Al4BaF4O16Sr11 (space group P422) by r2SCAN => electron effective mass 0.43 electron masses
IrLiPbZr (space group F-43m) by r2SCAN => electron effective mass 3.00 electron masses